When Pb5S4Se2Sn in P-3m1, No. 164 (+1.2% equibiaxial strain in (11-20)) is calculated with SevenNet-l3i5 (machine-learned potential) (remark: without LO-TO splitting), the top zone-centre optical mode is 232 cm^-1. We ran MACE-MPA-0 (machine-learned potential) on HfFeIrAl in F-43m (remark: without LO-TO splitting) and found that its top zone-centre optical mode is 274 cm^-1. When Si10GeC in Cm is calculated with N12, the D(E) averaged from about 0.4 eV below to about 0.4 eV above E_F is 0.065 states/eV per atom. When rock-salt CNb ([111] axis strained by +2.25%, remaining dimensions unchanged) is calculated with hybrid DFT (HSE06), the computed energy band gap is 0.00 eV. In experiments on unstrained CNb (NaCl type, Fm-3m), the band gap is 0 eV (a metal, no gap). When GeNbTi in Pmmn, No. 59 is calculated with hybrid DFT (HSE06), the D(E) averaged from about 0.2 eV below to about 0.2 eV above E_F is 0.444 states/eV per atom. When AlAsB3Sb3 in Pmm2, No. 25 is calculated with DFT (r2SCAN), the softest optical mode frequency at q = 0 (negative if unstable) is 96.60 cm^-1. We ran HSE06+D3 on F in R-3m, No. 166 (external pressure of 4 GPa) (remark: doubtful: two programs disagree under rVV10) and found that its V/N is 12.0 Å3/atom. When AuCdCsSe2 in Cmme, No. 67 (+1.5% biaxial (001) strain at constant perpendicular cell length) is calculated with DFT (r2SCAN), the ε(0) is 11.2. When AgPt3 in Cmmm, No. 65 is calculated with DFT (r2SCAN), the a is 5.597 Å, the b is 8.068 Å, the c lattice constant is 2.765 Å, the density is 18.44 g cm⁻³, the mean nearest-neighbour (NN) spacing is 2.765 Å and the avg. distance from Pt to its 12 NNs is 2.805 Å. We ran GFN1-xTB (tight binding) on C7PbSi6 in R3m, No. 160 and found that its conduction-band effective mass is 0.53 m0. We ran PBE0 on ordered Mg0.6Zn0.4S0.6Se0.4 in Cm, No. 8 and found that its V/N is 22.8 Å3/atom. We ran DFT (r2SCAN) on Pd3Pt6ScY2 in C2/m, No. 12 (+1.5% equibiaxial strain in (010)) and found that its softest optical mode frequency at q = 0 (negative if unstable) is 63.12 cm^-1. When Cl3LiZn in Cmc2_1, No. 36 is calculated with PET-MAD-S 1.6+D3(BJ) (machine-learned potential), the softest optical mode frequency at q = 0 (negative if unstable) is 38.37 cm^-1. When C4TaV2W in P2/m, No. 10 is calculated with optB88-vdW, the V/N is 10.0 Å3/atom. When BrCl5Cs3Lu in P1, No. 1 is calculated with DFT (PBEsol) (remark: without LO-TO splitting), the top zone-centre optical mode is 262 cm^-1. When As2In5N2P in R3m, No. 160 is calculated with DFT-LDA (remark: doubtful: it includes the strain energy of another functional's geometry), the ΔE_f is -0.01 eV atom⁻¹. When BeAg2SnTeSe3 in P1 is calculated with DFT (PBEsol), the maximum zone-centre vibrational frequency of the computational cell is 468.4 cm^-1, the mixing energy relative to BeAg2SnSe4 and BeAg2SnTe4 in the I-4 structure is 7.155 meV per atom and the hole eff. mass (directional harmonic avg.) is 0.123 m0. When Be2N2Sr in I4/mcm, No. 140 is calculated with PET-OMAD-S (machine-learned potential), the bulk modulus B is 105 GPa. When Al4CuRh5 in P4/mmm, No. 123 is calculated with PET-OMat-S (machine-learned potential), the V/N is 13.4 Å3/atom. We ran optB88-vdW on AgIrW2 in Pmmm, No. 47 and found that its V/N is 15.8 Å3/atom. When AlTe in Fm-3m, No. 225 (uniaxial [001] strain of -0.75%) is calculated with DFT (PBEsol), the V/N is 24.2 Å3/atom. When AuGeTe4 in C2/m (-2.4% biaxial strain in the (010) plane) is calculated with BEEF-vdW, the V/N is 28.3 Å3/atom. We ran BEEF-vdW on Y4SbP2Se in P2/m (on the lattice of Y4AsP2Se) and found that its D(E) averaged from about 0.2 eV below to about 0.2 eV above E_F is 0.247 states/eV per atom. We ran DFT (PBEsol) on FeMnO3 in R3, No. 146 and found that its computed energy band gap is 0.00 eV.